crystal, space group, theory, result
NbTi4S8, "R-3m, #166", r2SCAN meta-GGA, mean Bader basin volume (Ti) 9.1 Å³; mean Bader basin volume (Nb) 12.7 Å³; mean Bader basin volume (S) 23.3 Å³
FrMnAlF6, Imma, r2SCAN+U, nearest neighbours (Al–F) 1.80 Å; nearest neighbours (Mn–F) 2.08 Å; nearest neighbours (Fr–F) 3.08 Å
Hf4Pd15Al, P4/mmm, r2SCAN meta-GGA, mean interband ε2 from 800 to 2500 nm 15
AlGaZnTe3Se, "P1, #1", r2SCAN+rVV10, bulk over shear modulus 1.66; longitudinal sound speed 3.69 km/s; transverse sound speed 2.13 km/s; mean sound speed 2.37 km/s; Debye temperature 230 K; minimum lattice thermal conductivity 0.47 W/(m K)
CeUO4, R-3m, HSE06 hybrid DFT, calculated band gap 1.58 eV
HfAg2Te3, "C2/m, #12", r2SCAN+rVV10, electron effective mass 0.99 m_e
ZnNaAsSe3, "P21/m, #11", r2SCAN+rVV10, nearest neighbours (As–Se) 2.41 Å; nearest neighbours (Zn–Se) 2.45 Å; nearest neighbours (Na–Se) 3.01 Å
Bi4Pd4Ba3, "Pmmm, #47", r2SCAN+rVV10, colour CIELAB (L*) 71; colour CIELAB (a*) -2; colour CIELAB (b*) 1; colour CIELAB (C*) 2